Calculated properties

| crystal | space group | method | free path beyond which half of the heat is carried at 300 K by the Boltzmann equation in r2SCAN+U [nm] | share of the heat-carrying phonons' scattering that is by four-phonon collisions at 300 K by the Boltzmann equation in r2SCAN+U [%] |
|---|---|---|---|---|
| Mn₅Co₃O₁₆ | Cm | r2SCAN+U | 178.9 | 1.6 |